Simulation summary

An ordered monolayer of the carboxylic acid C19H38O2 (R-COOH → RCOO* + ½ H2, R = octadecyl) on bare WC(0001), ending in W (Γ = 5.47 molecules nm⁻², 2/cell) was studied in r2SCAN+rVV10 on rev-vdW-DF2 geometries (remark: not checked against measurements; a carboxylate has bent over, and binds through its carbon too), where its reaction energy per molecule relative to the uncoated surface and gas-phase molecules (negative = favorable) equals -3.60 eV.

An ordered monolayer of the carboxylic acid C13H10O2 (R-COOH → RCOO* + H*, R = biphenyl-4-yl, H* on a surface anion) on bare GaN(10-10) surface (Γ = 3.04 molecules nm⁻², 1/cell) was studied in r2SCAN+rVV10 on rev-vdW-DF2 geometries (remark: not checked against measurements), where its reaction energy per molecule relative to the uncoated surface and gas-phase molecules (negative = favorable) equals -4.44 eV.

Within optB88-vdW on rev-vdW-DF2 geometries, an ordered monolayer of the carboxylic acid C7H5F9O2 (R-COOH → RCOO* + ½ H2, R = 1H,1H,2H,2H-perfluorohexyl) on bare Ta(110) (3.72 molecules per nm², 2 per cell) (remark: not checked against measurements; a carboxylate has bent over, and binds through its carbon too) is found to have a reaction energy per molecule relative to the uncoated surface and gas-phase molecules (negative = favorable) of -4.14 eV.

An ordered monolayer of the phosphonic acid C10H6F17O3P (R-PO(OH)2 → RPO3H* + H*, R = 1H,1H,2H,2H-perfluorodecyl, H* on a surface anion) on bare wurtzite ZnO(10-10) (Γ = 2.98 molecules nm⁻², 1/cell) was studied in BEEF-vdW on rev-vdW-DF2 geometries (remark: not checked against measurements), where its reaction energy per molecule relative to the uncoated surface and gas-phase molecules (negative = favorable) equals -3.83 eV.

Within optB88-vdW on rev-vdW-DF2 geometries, an ordered monolayer of the phosphonic acid C7H9O3P (R-PO(OH)2 → RPO3H* + ½ H2, R = benzyl) on bare Mo(110) (4.77 molecules per nm², 2 per cell) (remark: not checked against measurements) is found to have a reaction energy per molecule relative to the uncoated surface and gas-phase molecules (negative = favorable) of -3.26 eV.

An ordered monolayer of the thiol C18H38S (R-SH → RS* + H*, R = octadecyl, H* on a surface anion) on bare RuO2(110) surface (Γ = 5.1 molecules nm⁻², 2/cell) was studied in BEEF-vdW on rev-vdW-DF2 geometries (remark: not checked against measurements; r2SCAN+rVV10's magnetism here may be an artefact; without spin, though the layer may be magnetic), where its reaction energy per molecule relative to the uncoated surface and gas-phase molecules (negative = favorable) equals -2.56 eV.

Within rev-vdW-DF2, an ordered monolayer of the phosphonic acid C12H27O3P (R-PO(OH)2 → RPO3H* + ½ H2, R = dodecyl) on clean Cu(110) (Γ = 3.72 molecules nm⁻², 1/cell) (remark: not checked against measurements; a thicker slab binds a little more weakly) is found to have a reaction energy per molecule relative to the uncoated surface and gas-phase molecules (negative = favorable) of -2.83 eV and an area-normalised energy of reaction between the uncoated substrate and the vapour (negative when exothermic) of -10.5 eV/nm².

Within optB88-vdW on rev-vdW-DF2 geometries, an ordered monolayer of the sulfonic acid C6H6O3S (R-SO3H → RSO3* + ½ H2, R = phenyl) on clean Ni(111) (Γ = 3.85 molecules nm⁻², 2/cell) (remark: not checked against measurements) is found to have a reaction energy per molecule relative to the uncoated surface and gas-phase molecules (negative = favorable) of -1.62 eV.

An ordered monolayer of the alcohol C10H5F17O (R-OH → RO* + ½ H2, R = 1H,1H,2H,2H-perfluorodecyl) on clean Co(0001) (Γ = 3.81 molecules nm⁻², 2/cell) was studied in optB88-vdW on rev-vdW-DF2 geometries (remark: not checked against measurements), where its reaction energy per molecule relative to the uncoated surface and gas-phase molecules (negative = favorable) equals -1.95 eV.

Within r2SCAN+rVV10 on rev-vdW-DF2 geometries, an ordered monolayer of the phosphonic acid C12H27O3P (R-PO(OH)2 → RPO3H* + H*, R = dodecyl, H* on a surface anion) on bare tetragonal SrTiO3(001), TiO2-ended (2.2 molecules per nm², 2 per cell) (remark: not checked against measurements) is found to have a reaction energy per molecule relative to the uncoated surface and gas-phase molecules (negative = favorable) of -4.14 eV.

Within rev-vdW-DF2, an ordered monolayer of the aminosilane C22H49NSi (O-H* + R-SiMe2(NMe2) → O-SiMe2R* + HNMe2, R = octadecyl) on Si(111), with one OH on each top Si atom (Γ = 2.23 molecules nm⁻², 2/cell) (remark: not checked against measurements) is found to have a reaction energy per molecule relative to the uncoated surface and gas-phase molecules (negative = favorable) of -2.04 eV and an area-normalised energy of reaction between the uncoated substrate and the vapour (negative when exothermic) of -4.5 eV/nm².

Within rev-vdW-DF2, an ordered monolayer of the carboxylic acid C5H10O2 (R-COOH → RCOO* + H*, R = butyl, H* on a surface anion) on adsorbate-free rutile-type GeO2(110) (Γ = 4.2 molecules nm⁻², 3/cell) (remark: not checked against measurements; sensitive to the slab's thickness; protons moved, so the layer isn't quite the equation's product) is found to have a reaction energy per molecule relative to the uncoated surface and gas-phase molecules (negative = favorable) of -2.02 eV and an area-normalised energy of reaction between the uncoated substrate and the vapour (negative when exothermic) of -8.5 eV/nm².

An ordered monolayer of the carboxylic acid C7H5F9O2 (R-COOH → RCOO* + ½ H2, R = 1H,1H,2H,2H-perfluorohexyl) on clean W(110) (Γ = 2.83 molecules nm⁻², 1/cell) was studied in BEEF-vdW on rev-vdW-DF2 geometries (remark: not checked against measurements; a carboxylate has bent over, and binds through its carbon too), where its reaction energy per molecule relative to the uncoated surface and gas-phase molecules (negative = favorable) equals -2.04 eV.

Within BEEF-vdW on rev-vdW-DF2 geometries, an ordered monolayer of the alkyne C14H26 (C-H* + R-C≡CH → C-CH=CHR*, R = dodecyl) on H-covered diamond(111) with one H per top C site (Γ = 4.56 molecules nm⁻², 1/cell) (remark: not checked against measurements) is found to have a reaction energy per molecule relative to the uncoated surface and gas-phase molecules (negative = favorable) of -1.66 eV.

An ordered monolayer of the phosphonic acid C11H25O4P (R-PO(OH)2 → RPO3H* + ½ H2, R = 11-hydroxyundecyl) on bare Ag(111) (4.63 molecules per nm², 1 per cell) was studied in BEEF-vdW on rev-vdW-DF2 geometries (remark: not checked against measurements), where its reaction energy per molecule relative to the uncoated surface and gas-phase molecules (negative = favorable) equals -1.32 eV and its work function of the bare surface equals 4.65 eV.

An ordered monolayer of the carboxylic acid C13H26O2 (R-COOH → RCOO* + H*, R = dodecyl, H* on a surface anion) on bare AlN(10-10) (3.24 molecules per nm², 1 per cell) was studied in BEEF-vdW on rev-vdW-DF2 geometries (remark: not checked against measurements), where its reaction energy per molecule relative to the uncoated surface and gas-phase molecules (negative = favorable) equals -5.14 eV.

Within rev-vdW-DF2, an ordered monolayer of the carboxylic acid C13H26O2 (R-COOH → RCOO* + H*, R = dodecyl, H* on a surface anion) on bare hexagonal La2O3(0001) (2.99 molecules per nm², 2 per cell) (remark: not checked against measurements; includes a rearrangement of the surface) is found to have a reaction energy per molecule relative to the uncoated surface and gas-phase molecules (negative = favorable) of -2.73 eV and an area-normalised energy of reaction between the uncoated substrate and the vapour (negative when exothermic) of -8.2 eV/nm².

An ordered monolayer of the carboxylic acid C5H10O2 (R-COOH → RCOO* + ½ H2, R = butyl) on clean Rh(111) (Γ = 5.36 molecules nm⁻², 1/cell) was studied in BEEF-vdW on rev-vdW-DF2 geometries (remark: not checked against measurements), where its reaction energy per molecule relative to the uncoated surface and gas-phase molecules (negative = favorable) equals -0.71 eV and its work function of the bare surface equals 5.36 eV.

Within r2SCAN+rVV10 on rev-vdW-DF2 geometries, an ordered monolayer of the thiol C12H10S (R-SH → RS* + ½ H2, R = biphenyl-4-yl) on bare RuAl(110) surface (Γ = 3.19 molecules nm⁻², 2/cell) (remark: not checked against measurements; r2SCAN+rVV10's magnetism here may be an artefact; a ring has leant over, and binds through its carbons) is found to have a reaction energy per molecule relative to the uncoated surface and gas-phase molecules (negative = favorable) of -3.01 eV.

Within r2SCAN+rVV10 on rev-vdW-DF2 geometries, an ordered monolayer of the amine C4H11N (R-NH2 → RNH2*, R = butyl) on α-Al2O3 (surface orientation (1-102), no adsorbates) (Γ = 2.74 molecules nm⁻², 2/cell) (remark: not checked against measurements) is found to have a reaction energy per molecule relative to the uncoated surface and gas-phase molecules (negative = favorable) of -2.18 eV.

Within BEEF-vdW on rev-vdW-DF2 geometries, an ordered monolayer of the phosphonic acid C8H19O3P (R-PO(OH)2 → RPO3H* + H*, R = octyl, H* on a surface anion) on adsorbate-free rutile-type SnO2(110) (Γ = 3.11 molecules nm⁻², 2/cell) (remark: not checked against measurements; sensitive to the slab's thickness; a proton has passed between the heads, so the equation gives their average form) is found to have a reaction energy per molecule relative to the uncoated surface and gas-phase molecules (negative = favorable) of -3.22 eV.

An ordered monolayer of the amine C10H6F17N (R-NH2 → RNH2*, R = 1H,1H,2H,2H-perfluorodecyl) on clean Re(0001) (Γ = 3.81 molecules nm⁻², 1/cell) was studied in BEEF-vdW on rev-vdW-DF2 geometries (remark: not checked against measurements), where its reaction energy per molecule relative to the uncoated surface and gas-phase molecules (negative = favorable) equals -1.52 eV and its work function of the bare surface equals 5.24 eV.

An ordered monolayer of the phosphonic acid C6H7O3P (R-PO(OH)2 → RPO3H* + H*, R = phenyl, H* on a surface anion) on uncoated beta-Ga2O3(010) (Γ = 4.37 molecules nm⁻², 3/cell) was studied in optB88-vdW on rev-vdW-DF2 geometries (remark: not checked against measurements; the uncoated surface has a lower, rebuilt form; protons moved, so the layer isn't quite the equation's product), where its reaction energy per molecule relative to the uncoated surface and gas-phase molecules (negative = favorable) equals -3.71 eV.

Within r2SCAN+rVV10 on rev-vdW-DF2 geometries, an ordered monolayer of the alcohol C12H26O (R-OH → RO* + ½ H2, R = dodecyl) on clean Al(111) (Γ = 4.84 molecules nm⁻², 1/cell) (remark: not checked against measurements; a thicker slab binds a little more weakly) is found to have a reaction energy per molecule relative to the uncoated surface and gas-phase molecules (negative = favorable) of -1.98 eV.